GGA-PBEsol run on Ge3Si5 (space group Pmm2), +1% biaxial strain in the (001) plane finished: min. optical phonon freq. at Γ (imag. as negative) = 78.58 1/cm
BLYP run on C3 Ge5 (space group P-43m), in the Si5C3 lattice finished: min. optical phonon freq. at Γ (imag. as negative) = 129.6 1/cm
PBE+D3(BJ) run on MgPbO2 (space group P4mm) finished: min. optical phonon freq. at Γ (imag. as negative) = 180.2 1/cm
PET-OMAD-S (machine-learned potential) run on Hf1 O8 Si2 Zr1 (space group C222), uniaxial [100] strain of +0.5% finished: min. optical phonon freq. at Γ (imag. as negative) = 103.4 1/cm
GGA-PBE run on Cu1 Ni1 Sn2 (space group P-6m2) finished: min. optical phonon freq. at Γ (imag. as negative) = 71.64 1/cm
GGA-PBEsol run on S1 Se1 Zn2 (space group P3m1), under biaxial strain of +2.4% in the (0001) plane finished: min. optical phonon freq. at Γ (imag. as negative) = 40.19 1/cm, one-third of the trace of the high-frequency dielectric tensor = 6.778, directionally averaged long-wavelength refractive index = 2.603
PET-OMat-S (machine-learned potential) run on C5 Hf1 Si4 (space group R3m) finished: min. optical phonon freq. at Γ (imag. as negative) = 21.46 1/cm
GGA-PBEsol run on wurtzite MgTe (space group P63mc), -1.2% biaxial strain in the (0001) plane finished: min. optical phonon freq. at Γ (imag. as negative) = 34.94 1/cm, one-third of the trace of the high-frequency dielectric tensor = 5.585, directionally averaged long-wavelength refractive index = 2.363, Δn (ne − no) = 0.028